Computed values

1. Hf3Zr3PtPd (R-3), (2+2) SL: DFT (PBEsol) formation energy -0.44 eV/atom